In the lab, YCu (Pm-3m) shows a = 3.477 Å (CsCl type). At the GGA-PBE level, CsCl-type YCu shows a unit-cell parameter a of 3.482 Å, a crystallographic density Dx of 5.998 g cm⁻³, a mean nearest-neighbour (NN) spacing of 3.015 Å and a mean nearest-neighbour (NN) distance of copper for a coordination number of 8 of 3.015 Å.

At the GGA-PBEsol level, the point defect Br_Te in PbSnSeTe (R3m, #160) (1 out of 7) shows a unit-cell parameter a of 4.383 Å, a length of lattice vector c of 21.68 Å, a ⟨dNN⟩ (dopant site, 6-fold coordination) of 3.253 Å and a volume change per atom of 0.318 %.